Calculated properties

Calculations on Al incorporated on the Zr sublattice adjacent to N incorporated on the O sublattice in ordered Hf0.5Zr0.5O2 (No. 7) (polar orthorhombic phase, Hf and Zr in alternate (001) planes, charge +1, at a 3-fold site of O, C1 symmetry, atom: the defect's N, with 1 O, 1 Al and 1 Hf as neighbours) with DFT (r2SCAN) yield a single-atom spring constant k_max along the stiffest direction with all other atoms clamped of 23.8 eV/Å², a self-force constant along the middle principal axis with the rest of the lattice frozen of 18.7 eV/Å² and a smallest eigenvalue of the on-site force-constant matrix with all other atoms held fixed of 7.78 eV/Å². With ωB97M-V//ωB97X-D3(BJ), we obtain for the gas-phase ion-pair formation e⁻ + Me2S2 → SMe⁺ (rearranged) + SMe⁻ + e⁻ (parent molecule: dimethyl disulfide) (remark: not checked against measurements) an Eth (thermochemical, 0 K) of 8.79 eV. Calculations on the reaction Ta(NH2)Cp(CO)2* → Ta(NH2)Cp(CO)* + CO* on N-terminated ε-TaN(10-11) with rev-vdW-DF2 (remark: this method puts whole depositions too far uphill) yield a reaction energy relative to isolated adsorbed species, without coadsorbate interactions of -0.56 eV. Calculations on a free-standing ZrO2 slab (parent phase: polar orthorhombic Pca21, orientation: (111), cation layers: 6) (polar axis c, OH⁻ and H⁺ added on the positive and negative faces (1 × each), co-doped 2 Al for Zr and 1 O vacancy per 46 Å² cell, dopants in the negative face's top cation layer) with PBEsol on r²SCAN+rVV10 geometries (remark: not checked against measurements; includes a lasting rearrangement of the host) yield an E_sol(Al) w.r.t. α-Al₂O₃ and monoclinic ZrO2 of 0.659 eV per Al. With DFT (r2SCAN), we obtain for C diffusion along the Σ13 (320)[001] symmetric tilt grain boundary in fcc Cu (remark: this method missed its lab check) a diffusion activation energy along [001], including any defect formation of 0.75 eV, a diffusion activation energy along [2-30], including any defect formation of 1.23 eV, an activation energy difference relative to bulk diffusion, along the easiest direction of -0.41 eV and a Qgb − Qv + E_seg (minimum over directions, E_seg < 0 for segregation) of -1.11 eV. With r²SCAN+rVV10, we obtain for a single adatom of V on a one-layer-thick MoSe2 sheet (remark: this method missed its lab check on metal adatoms) an energy change on adsorbing an isolated atom on the surface (negative if bound) of -1.959 eV. Calculations on Li on Ga's site next to Sn on Ga's site in beta-Ga2O3 (C2/m) (charge +1, spin 1, on the Ga site with 4 O at a mean 1.84 Å and the Ga site with 6 O at a mean 2.00 Å, about Cs symmetry, nucleus: O with 3 Ga at 1.85 to 1.96 Å, 2.51 Å from the atom with the most spin, mean of 2 alike) with r²SCAN on HSE06 geometries yield a ¹⁷O quadrupolar coupling constant CQ of 3.14 MHz and an integrated spin magnetization in the atom's Voronoi volume of 0.143 electrons. With LAK on r²SCAN geometries, we obtain for an O atom (bonded to 2 In and 2 Ga; 2.92 Å from the defect) at an O vacancy holding one H (charge +1; as H on metal; the missing O was bonded to 1 In, 1 Ga and 1 Zn; nearest metals Zn at 2.0 Å, Ga at 2.0 Å, In at 2.9 Å, Ga at 3.1 Å and Ga at 3.2 Å) in amorphous indium gallium zinc oxide with an atomic ratio of In:Ga:Zn = 1:2:1 (remark: such values missed their lab check; a learned potential made the glass) a ¹⁷O quadrupole coupling C_Q (eQV_zz/h) of 2.61 MHz. Calculations on the reaction Ni(CH2CHCH2)(Cp)* → Ni(CH2CHCH2)* + (Cp)* on Si-terminated NiSi2(111) precovered with 2.6 N(CH3)2 per nm² (1.15 nm² cell) with harmonic transition-state theory on rev-vdW-DF2 (remark: this method missed its lab check on clean surfaces' barriers; may be too fast, as any rise to the separated fragments isn't counted) yield a log10 k_fwd (s⁻¹) at 200 °C of 7.7, a log10 k_fwd (s⁻¹) at 300 °C of 8.7, a log10 k_fwd (s⁻¹) at 400 °C of 9.4 and a decadic logarithm of the reactive sticking coefficient at 300 °C in the absence of blocking by the layer of -0.1. With optB88-vdW//rev-vdW-DF2, we obtain for adsorbed CH3CH2O on Mo(110) (cyclopentadienyl precoverage 2.3 nm⁻²) (1.75 nm² surface supercell) (remark: the same calculation in rev-vdW-DF2 missed its lab check on clean surfaces) a reaction energy to form it from the gases CH4, H2O and H2 of -0.14 eV. With hybrid DFT (HSE06), we obtain for a vacancy of In next to interstitial H in InGaZnO4 (P2/m) (with its cations ordered, on the In site with 6 O neighbours at a mean 2.19 Å, net spin 1 μB at charge -1 and 0 μB at charge -2) (remark: such values missed their lab check) an effective phonon energy at charge -1, -1/-2 configuration coordinate of 27 meV, a ΔE_rel at q = -2, initial geometry q = -1 of 1.21 eV, a SHR in charge state -2, from the geometry of charge state -1 of 33 and an effective phonon energy at charge -2, -1/-2 configuration coordinate of 32 meV. With DFT (r2SCAN), we obtain for an extra Sn atom in amorphous Ni50Ta50 (relaxed from the largest voids, mean over sites) (remark: a learned potential made the glass) an electrons lost by Sn at its resting site (Bader analysis) of -0.24 e, a Bader volume of Sn at its equilibrium site of 18.7 Å^3, a magnetic moment of Sn at rest (not at a saddle point) of 0 Bohr magnetons and a dNN of Sn at its relaxed site of 2.48 angstrom. Calculations on a Ga atom (bonded to 4 O; 3.82 Å from the defect) at interstitial H (charge +1; as a hydroxyl; nearest metals Zn at 2.4 Å, Zn at 2.5 Å, Ga at 2.6 Å, Zn at 2.7 Å and Ga at 3.0 Å) in amorphous ternary oxide containing gallium and zinc in a mole ratio of 2 to 1 with LAK on r²SCAN geometries (remark: such values missed their lab check; a learned potential made the glass; includes a lasting rearrangement of the glass) yield a ⁷¹Ga NMR quadrupolar coupling parameter C_Q of -12.9 MHz. Calculations on N incorporated on the O sublattice adjacent to Sc incorporated on the Zr sublattice in monoclinic ZrO2 (No. 14) (charge +1, spin 1/2, on the O site with 3 Zr at a mean 2.09 Å, about C1 symmetry, nucleus: O with 2 Zr at 2.03 to 2.12 Å and 1 Sc at 2.12 Å, 2.65 Å from the atom with the most spin) with hybrid DFT (HSE06) yield a ¹⁷O A-tensor eigenvalue of smallest magnitude of -0.90 MHz, a principal component of A(¹⁷O) with the second-largest magnitude of -1.36 MHz, a principal component of A(¹⁷O) with the largest absolute value of -11.8 MHz and a core-polarisation term of the isotropic ¹⁷O HFCC of 2.74 MHz. With rev-vdW-DF2//r²SCAN+rVV10, we obtain for the etch step *Al + *NH2 + HCl(g) → *Al-Cl + NH3(g) (HCl turning NH2 into NH3; once the site has reacted with 1 HCl) on AlN(10-10) surface with one OH on every surface Al atom and one H on every surface N atom (0.93 nm² supercell) (remark: not checked against measurements; a better way to the gas may need less; includes a rearrangement after desorption; includes the relief of any strain from the step before; other bonds change too; the surface is metastable, as it has a lower form) an energy required to desorb the volatile reaction product of 0.16 eV. With DFT (r2SCAN), we obtain for a Ga atom (bonded to 4 O; 3.07 Å from the defect) at interstitial H (charge -1; as H on metal; nearest metals Zn at 1.7 Å, Zn at 1.8 Å, Zn at 2.9 Å, Zn at 3.0 Å and Ga at 3.1 Å) in amorphous Ga-Zn oxide (Ga:Zn = 1:5) (remark: not checked against measurements; a learned potential made the glass; usually not the lowest form at this charge; without the cell's charged background, about 0.2 eV higher per unit of positive charge; with the core hole its sign may differ) an initial-state ΔBE(Ga 1s) vs. the Ga mean in the defect-free film of -0.24 eV and an initial-state gallium 1s core-electron binding energy minus that of the same atom without the defect of -0.09 eV. With DFT (r2SCAN), we obtain for Al3Sc (No. 221) (L1₂, sheared along [100] on (001), normal and other shear stresses relaxed) a stored elastic energy under 1.4% shear deformation of 0.9 meV/atom, a stored elastic energy under 3.5% shear deformation of 5.6 meV/atom, a stored elastic energy under 7% shear deformation of 21.3 meV/atom, a stored elastic energy under 10.5% shear deformation of 45.9 meV/atom, a stored elastic energy under 14% shear deformation of 75.9 meV/atom and a stored elastic energy under 17.5% shear deformation of 108.4 meV/atom. With DFT (LDA), we obtain for an antiparallel two-layer stack with ZrS2 below, MgCl2 above and atomic planes ordered AbC BaC from the bottom up (atomic planes listed from the bottom, A/B/C for anions, layers strained to share one in-plane unit cell) (remark: not checked against measurements) a valence band edge referenced to the upper vacuum level of -6.375 eV and an energy of the conduction band bottom with the top-side vacuum level set to zero of -5.497 eV. With LAK on r²SCAN geometries, we obtain for substitutionally Mo-doped MgZnO2 (Pmc21), Mo_Mg on 3.12% of the Mg sites, 6.6×10²⁰ cm⁻³ (ordered alloy, periodic array of neutral dopants, at the undoped r2SCAN lattice, site symmetry 1, no spin-orbit coupling) (remark: not checked against measurements; another form is close in energy, and other methods may prefer it) a mean energy of the second-lowest majority-spin Mo d level in the conduction band relative to the VBM of 4.71 eV, an onset of the second-lowest majority-spin Mo d-derived conduction-band level above the VBM of 4.55 eV, an E_top of the second-lowest majority-spin Mo d conduction-band level − E_VBM of 5.00 eV, an occupancy of the second-lowest spin-majority Mo d band inside the conduction band of 0.0 % and a Mo weight of the second-lowest majority-spin Mo d level in the CB of 49 %. With r²SCAN+rVV10//rev-vdW-DF2, we obtain for the reaction SiH2I2* → SiHI2* + H* on Si-terminated tetragonal WSi2(112) precovered with 4.0 N(CH3)2 per nm² (1.24 nm² cell) (remark: not checked against measurements) a reaction energy relative to isolated adsorbed species, without coadsorbate interactions of -0.49 eV. Calculations on B incorporated on the Si sublattice adjacent to a Si monovacancy in zinc-blende Si0.5Ge0.5 (alloy with ordered site occupancy, spin-only moment 0 μ_B at charge state +1, 1 μ_B at charge state 0) with DFT (r2SCAN) (remark: the same atoms are lower as another defect; one charge would lose its carrier to a band; this method missed its lab check) yield a donor level (+/0) above Ev of -0.03 eV and a donor ionization energy (+/0) of 0.80 eV. Experiment gives Ni (Fm-3m) a work function of 4.96 eV (average value). With LDA on rescaled PBEsol geometries, we obtain for the (331) surface of Ni (No. 225) (off-cut from (111), not reconstructed) (remark: not checked against measurements) an electron work function of 5.1 eV. With HISS, we obtain for a (V_O + 2H) defect near the interface of orthorhombic Hf0.5Zr0.5O2(100) on an amorphous Al2O3 layer (d_int = 0.7 Å (in a-Al2O3, from interface #1)) (remark: one site in one model; a lower structure may be missing; the passivant doesn't stay bonded at the defect; not checked against measurements) a binding energy (positive if bound) relative to 2 free H atoms (Fermi level at the VBM of orthorhombic Hf0.5Zr0.5O2) of 11.04 eV. Calculations on Mo incorporated on the Nb sublattice in Nb4N3 (No. 139) (lowest-energy inequivalent site) with PBEsol on r²SCAN geometries (remark: not checked against measurements) yield a solution energy of Mo relative to bulk Mo and bulk Nb of 1.01 eV.